SiH3CH3 adsorbed on Si-terminated tetragonal MoSi2(112) precovered with 14.5 F per nm², 1.24 nm² cell by r2SCAN+rVV10//rev-vdW-DF2 (remark: the same calculation in rev-vdW-DF2 missed its lab check on clean surfaces; the surface itself rearranges; the layer has a lower arrangement that the search missed; may include a further rebuilding of the surface) => chemisorption or physisorption energy (negative if bound) -0.29 eV, ΔΔE_ads vs. clean surface (positive = weaker binding) 0.03 eV
formation of iPr-amd* and SiH2* from SiH2N(C(CH3)(NCH(CH3)2))(CH(CH3)2)* on the CoSi2(111) surface terminated by Si atoms, iPr-amd: N,N'-diisopropylacetamidinate by optB88-vdW//rev-vdW-DF2 (remark: the same calculation in rev-vdW-DF2 missed its lab check) => activation barrier relative to the adsorbed reactant 0.83 eV
4H-silicon carbide, gold at an interstitial site by r2SCAN with HSE06 band edges (remark: a lower state may be missing; a charge may not be stable; such peaks were too low in GaN) => luminescence band maximum for radiative capture of a hole by the defect with charge 0 1.20 eV
bare W(110), reaction MoO2Cl2 → MoO2Cl* + Cl* at a full inhibitor layer of 3-hexyne (bound by hexyne → C6H9* + ½ H2; 3.4 per nm²), less one molecule per cell,, 1.48 nm² cell, gas at 10 Pa by transition-state theory on r2SCAN+rVV10 (remark: not checked against measurements; an unconfirmed saddle; the product can fall back, so it assumes a further step that takes 1 s; with estimated vibrations) => log10(net TOF / s⁻¹) at 250 °C, without competing reactions 2.8, log10(net TOF / s⁻¹) at 400 °C, without competing reactions 2.2, log10(net TOF / s⁻¹) at 550 °C, without competing reactions 1.8
bare Cu(111), reaction BuPO3H2 → O2P(OH)Bu* + H* (by O-H scission; BuPO3H2 = butylphosphonic acid), 1.48 nm² cell, gas at 10 Pa by transition-state theory on rev-vdW-DF2//r2SCAN+rVV10 (remark: this method missed its lab check on sticking probabilities) => activation energy of the reaction from the adsorbed state, from the local Arrhenius slope at 250 °C 0.53 eV, log10(k/s⁻¹) from the adsorbed state at 250 °C 8.0, log10 of the reverse rate constant in s⁻¹ at 250 °C 5.9, log10 of the reactive sticking probability at 250 °C -1.2
amorphous InGaZnO4 (cooled at 3 K/ps), O atom (bonded to 1 In, 1 Ga and 2 Zn; 3.22 Å from the defect) at an O vacancy holding one H (charge +1; as H on metal; the missing O was bonded to 1 In, 1 Ga and 2 Zn; nearest metals Zn at 1.8 Å, In at 2.2 Å, Zn at 2.3 Å, Zn at 3.0 Å and Ga at 3.1 Å) by r²SCAN (remark: not checked against measurements; a learned potential made the glass; without the cell's charged background, about 0.2 eV higher per unit of positive charge; with the core hole its sign may differ) => initial-state O 1s core-level binding energy shift relative to the O average in the defect-free film 0.34 eV, O 1s BE shift (initial state only, same atom, defective minus pristine) -0.12 eV
free-standing graphene sheet with a six-atom vacancy (one ring), N substituted at its 6 edge sites and one CO molecule on top by transition-state theory on r2SCAN+rVV10 (remark: not checked against measurements; rough, by a factor of ten or more; no tunnelling) => log10 of the through-sheet barrier-crossing rate (s⁻¹ per pore, from the gas phase at 1 bar, 25 °C) 1.6, decadic logarithm of the pre-exponential factor for sheet penetration (s⁻¹ per opening, free-gas reference at 1 bar, 25 °C) 4.6, log10 of the through-sheet barrier-crossing rate (s⁻¹ per pore, from the gas phase at 1 bar, 400 °C) 3.8, decadic logarithm of the pre-exponential factor for sheet penetration (s⁻¹ per opening, free-gas reference at 1 bar, 400 °C) 5.2
gaseous NbF4Cl, name: chlorotetrafluoroniobium by PBE0-D3(BJ)//ωB97X-D3(BJ) (remark: not checked against measurements) => IE_v 12.89 eV, IE_ad 11.22 eV, vertical electron affinity (VEA) 1.62 eV, EA (adiabatic) 2.30 eV, E(neutral) − E(anion) at the anion's equilibrium geometry 2.92 eV
the (20-23)[1-210] symmetric tilt grain boundary in hcp Ru by r²SCAN => shortest Ru–Ru interatomic distance 2.28 Å
gaseous VF, name: vanadium monofluoride by ωB97X-D3(BJ) => zero-point vibrational energy (ZPVE) 0.041 eV, harmonic vibrational wavenumber 663 cm⁻¹
aluminum nitride, interstitial antimony (Sb_i) diffusion, path: the lowest for long-range travel within one plane, charge -1 by HSE06 (remark: depends on the cell's size; a rival form or path lies close; not checked against measurements) => migration volume ΔV_m = ∂E_m/∂P 2.4 Å3, strain derivative of the migration barrier for biaxial strain in the (001) plane (tensile positive) 252 meV/%, lowest (signed) strain coefficient of the migration energy among orientations, under uniaxial tension along [100] 84 meV/%, largest (most positive) strain coefficient of the migration energy among orientations, under uniaxial tension along [100] 101 meV/%
atomic N adsorbed on hydroxylated wurtzite ZnO(0001), with 5.6 bridging OH per nm², surface coverage 0.92 /nm² by r2SCAN+rVV10 (remark: the slab has an unscreened polarization field; a bond of the surface opens) => sum of the net atomic Bader charges over the adsorbate -0.45 e, E_vac(after adsorption) − E_vac(before adsorption) 0.75 eV, modulus of the adsorbate's Hirshfeld-projected spin magnetic moment 0.69 μ_B
amorphous HfO2 surface at a coverage of 6.7 OH per nm², O atom (bonded to H and C, and to Hf of the surface) of intact adsorbed CF3COOH, at a coverage of 0.84/nm² by r2SCAN+rVV10 (remark: one small patch, and a learned potential made the glass; at best metastable, as a reacted form is lower; a bond of the surface opens) => O–H bond length 0.97 Å, O–C bond length 1.53 Å, adsorbate–substrate bond distance d(O–Hf) 2.32 Å, height relative to the topmost heavy atom of the surface before adsorption -1.1 Å
amorphous SiO2 surface model with OH at 4.1 nm⁻² and a bound Mo(CO)5 species produced from Mo(CO)6 with loss of CO, reaction Mo(CO)5* + H2 → Mo(CO)5(H2) (which leaves the surface), slab cell with a surface area of 1.45 nm² by r2SCAN+rVV10 (remark: not checked against measurements; one patch of a glass that a learned potential made; the slab has a lower form) => activation barrier relative to the adsorbed state 0.42 eV, apparent activation energy relative to the separated reactants 0.35 eV, ΔE_rxn (separated reactants → adsorbed products) 0.01 eV, E(separated products) − E(separated reactants) 0.83 eV, gaseous product desorption energy 0.82 eV
defect complex V_O + 2 H near the heterointerface of an amorphous HfO2 film on amorphous In2O3, in the amorphous In2O3, 6.5 Å away from interface 1 by TASK (remark: one site in one model; shallow levels aren't counted; the passivant doesn't stay bonded at the defect; a nearby site is lower; a lower state of another sort isn't counted; includes a wider rearrangement of the stack) => q for E_VBM ≤ E_F ≤ E_CBM in a-In2O3 4 e
AlCl adsorbed on Mo(110) by r2SCAN+rVV10//rev-vdW-DF2 (remark: the same calculation in rev-vdW-DF2 missed its lab check; some starts fell apart, so it may be short-lived) => chemisorption or physisorption energy (negative if bound) -3.19 eV, formation energy referenced to solid Al and gas-phase HCl and H2 -2.43 eV
Ti occupying a single Si vacancy 3.5 Å below the δ-Ni2Si(100) surface with Ni termination, axis convention b < a < c by BEEF-vdW on rescaled rev-vdW-DF2 geometries (remark: the same calculation in rev-vdW-DF2 missed its lab check on pure metals; the clean slab may be magnetic) => Ti_Si defect formation energy with chemical potentials from solid Ti and solid Si 0.68 eV
gaseous MoCl(NH2)⁻, sextet, anion of: amidochloromolybdenum by PBE0-D3(BJ)//ωB97X-D3(BJ) (remark: a ground state's spin is unsure) => relative electronic energy of the quartet state (sextet = 0) 0.42 eV
zinc selenide, molybdenum at an interstitial site, Δμ_i = 0 for all elements, relative to the elemental phases by rev-vdW-DF2 with HSE06 band edges (remark: a lower state may be missing; not checked against measurements) => E_form (E_F at midgap) 4.09 eV, most stable charge state with the Fermi level at midgap 2 e
gas-phase reaction Zr(NEt2)(OMe)3 → Zr(OMe)3 + NEt2 by a collision-limit estimate on PBE0-D3(BJ) (remark: not checked against measurements) => common logarithm of an upper bound on the high-pressure-limit rate constant in s⁻¹ at 200 °C -17.1, common logarithm of an upper bound on the high-pressure-limit rate constant in s⁻¹ at 300 °C -10.6, common logarithm of an upper bound on the high-pressure-limit rate constant in s⁻¹ at 400 °C -6.0
gas-phase dissociative electron attachment e⁻ + HfCl3(StBu) → HfCl2(StBu)⁻ + Cl by B2GP-PLYP-D3(BJ)//ωB97X-D3(BJ) (remark: not checked against measurements; a ground state's spin is unsure) => thermochemical onset at 0 K 4.32 eV
pair of neutral Se and Au atoms in vacuum, state: lowest found, energy reference: free atoms by scalar-relativistic MP2 (remark: not checked against measurements) => interatomic potential at 1.8 Å 1.815 eV, interatomic potential at 2 Å -1.385 eV, interatomic potential at 2.2 Å -2.278 eV
silver, single vacancy by r²SCAN (remark: the same calculation in PBEsol missed its lab check) => principal value of the isotropic elastic dipole tensor, P (positive = expansive) -3.6 eV
t-ZrO2:Be (P42/nmc) with 3.12% Be on the cation sublattice and 1.56% charge-compensating V_O on the O sublattice, fully relaxed, single Zr31BeO63 SQS by r2SCAN+rVV10 (remark: this method missed its lab check; the cell is held, and may deform if free) => mean static relative permittivity at constant strain 47.5, minimum principal value of the static relative permittivity tensor at fixed strain 19.4, intermediate principal low-frequency dielectric constant at constant strain, ionic plus electronic 56.6, maximum principal value of the clamped static dielectric tensor (constant strain) 66.4